Computed values

* Pd (palladium), tungsten at a substitutional site, substituted fraction x = 1/27: r²SCAN+SOC density of states within about 0.4 eV of the Fermi energy 1.346 states/eV per atom
* Bi$_{2}$SbGaTe$_{6}$ (#6), nanosheet, 2 monolayers: MS-B86bl electron affinity (EA) 4.77 eV
* Ga$_{5}$PtCa (#123), zinc-for-gallium substitution (12-fold site), substituted fraction x = 1/20: PET-OMAD-S (machine-learned potential) substitution energy E$_{sub}$ 0.27 eV
* AlAgMg$_{2}$Te$_{4}$ (#121), titanium-for-aluminum substitution, substituted fraction x = 1/5: DFT-PBEsol substitution energy E$_{sub}$ 0.61 eV
* Mo$_{6}$WNb (#123), bismuth-for-tungsten substitution, substituted fraction x = 1/4: MACE-MPA-0 (machine-learned potential) substitution energy E$_{sub}$ 2.59 eV
* Ga2PSb (I-42d), (110) surface, 16.3 Å film: r²SCAN+D3(BJ) theoretical energy band gap 1.04 eV
* Sn$_{2}$Ag$_{2}$Mg$_{2}$Sr (#166), neutral strontium antisite on the magnesium site, 28-atom supercell, referenced to the pure elements: SevenNet-l3i5 (machine-learned potential) defect formation enthalpy ΔH$_{f}$ 0.15 eV
* Pb$_{3}$O$_{4}$ (trilead tetraoxide) (#135), bismuth-for-lead substitution (6-fold site), substituted fraction x = 1/12: TASK total spin moment per cell 0.999 Bohr magnetons, largest single-site spin moment (m$_{max}$) 0.167 Bohr magnetons
* (10-10)-oriented SnMn$_{3}$ surface (#194), 9.3 Å thin film: PBEsol+DMFT maximum dynamically screened moment of a d shell in the paramagnetic state 2.660 Bohr magnetons, max. instantaneous d moment 3.087 Bohr magnetons
* Sn$_{2}$AlHf$_{5}$ (#15), neutral hafnium vacancy defect (6-fold site), 32-atom simulation cell: DFT-PBEsol density of states within about 0.4 eV of the Fermi energy 0.927 states/eV per atom
* Cu$_{2}$Ce$_{2}$O$_{2}$TeS (#74): DFT-PBEsol mass density 7.268 g cm⁻³, average nearest-neighbour interatomic distance 2.387 Å, a-axis lattice constant 5.564 Å, unit-cell parameter b 5.680 Å, lattice parameter c 17.32 Å, average distance between Te and its 4 nearest neighbours 2.598 Å
* Ga$_{2}$Au$_{2}$MgSr (#164), tin-for-magnesium substitution, substituted fraction x = 1/9: N12 density of states within about 0.4 eV of the Fermi energy 0.409 states/eV per atom
* Cu$_{4}$Sr$_{4}$Si$_{7}$Ge (#8): PET-MAD-S 1.6 (machine-learned potential) formation energy per atom -0.42 eV/atom
* BiBO$_{3}$ (bismuth orthoborate) (#14), hafnium-for-bismuth substitution, substituted fraction x = 1/8: DSH (remark: doubtful) theoretical largest gap near E$_{F}$ 2.632 eV
* NaRbO (#129), neutral sodium vacancy defect, 24-atom simulation cell: DFT-PBEsol total spin moment per cell 1 Bohr magnetons, largest single-site spin moment (m$_{max}$) 0.100 Bohr magnetons
* AuAsO$_{3}$ (#12): SevenNet-l3i5 (machine-learned potential) Voigt–Reuss–Hill shear modulus 35.81 GPa, Young's modulus (Voigt–Reuss–Hill average) 95.94 GPa, VRH Poisson's ratio 0.340, longitudinal sound velocity v$_{l}$ (polycrystalline) 4.357 km/s, S-wave velocity of the polycrystalline material 2.147 km/s, Debye characteristic temperature from elastic data 300.1 K
* Ta$_{5}$HfC$_{6}$ (#164), tungsten-for-hafnium substitution, substituted fraction x = 1/4: r²SCAN+SOC (remark: doubtful: it includes the strain energy of another functional's geometry) substitution energy E$_{sub}$ 2.86 eV
* (11-20)-oriented PuSrO$_{4}$ surface (#166), 7.8 Å thin film: MS-B86bl (remark: doubtful: it includes the strain energy of another functional's geometry) γ$_{surf}$ 0.40 J m-2
* Heusler GaCo$_{2}$Fe, manganese-for-iron substitution, substituted fraction x = 1/8: DFT (r2SCAN) density of states within about 0.4 eV of the Fermi energy 0.527 states/eV per atom, near-E$_{F}$ spin polarization -25.56 %, largest single-site spin moment (m$_{max}$) 3.251 Bohr magnetons
* Au$_{3}$Pd$_{2}$CuCa$_{6}$ (#65): vdW-DF3-opt1 theoretical energy band gap 0.00 eV
* hexagonal titanium diboride, lead-for-titanium substitution, substituted fraction x = 1/8: r²SCAN+SOC density of states within about 0.4 eV of the Fermi energy 0.215 states/eV per atom
* In5Ga3P8 (P1), Sn substituting for In (site 1 of 5), 1 in 10: r²SCAN+rVV10 theoretical largest gap near E$_{F}$ 1.216 eV, theoretical electronic gap between occupied and empty levels 0.000 eV
* GeBiTe3 (P-1), neutral Te vacancy (6-fold site), 30-atom cell, from the pure elements: r²SCAN+rVV10 defect formation enthalpy ΔH$_{f}$ 0.74 eV
* (110)-oriented SnSrS$_{2}$ surface (#11), 8.8 Å thin film: DFT-PBEsol γ$_{surf}$ 0.31 J m-2
* monoclinic ordered Cs₀.₅Rb₀.₅SbS₂ (C2), (100) surface, film thickness 11.8 Å: DFT (r2SCAN) E$_{vac}$ − E$_{VBM}$ 4.76 eV
* (110)-oriented GaCu$_{2}$Y$_{2}$ surface (#65), 11.6 Å thin film: hybrid DFT (HSE06) theoretical energy band gap 0.00 eV
* NbZr$_{3}$C$_{4}$ (#65), hafnium-for-zirconium substitution (site 1 of 2), substituted fraction x = 1/12: DFT (r2SCAN) a-axis lattice constant 6.573 Å, unit-cell parameter b 9.275 Å, lattice parameter c 3.284 Å, ⟨d⟩ from the doped site to its 6 NNs 2.344 Å, volumetric strain based on volume per atom -0.278 %
* Al$_{2}$InSc$_{3}$N$_{6}$ (#6), zirconium-for-scandium substitution (site 2 of 3), substituted fraction x = 1/6: WC (remark: doubtful: it includes the strain energy of another functional's geometry) substitution energy E$_{sub}$ 0.94 eV
* Bi$_{3}$Pd$_{2}$Sr$_{2}$ (#12): DFT-PBEsol volume 26.8 A^3/atom
* zinc-blende GaP (F-43m), Se substituting for Ga, 12.5% Se: MVS (remark: doubtful) total spin moment per cell 0.313 Bohr magnetons, largest single-site spin moment (m$_{max}$) 0.073 Bohr magnetons
* (010)-oriented Pd$_{2}$Ta surface (#71), 7.7 Å thin film: r²SCAN+SOC density of states within about 0.2 eV of the Fermi energy 0.747 states/eV per atom
* Cd2Hg3S3Se2 (Imm2), neutral Li interstitial, 30-atom cell: DFT (r2SCAN) largest atomic shift in the host crystal 0.208 Å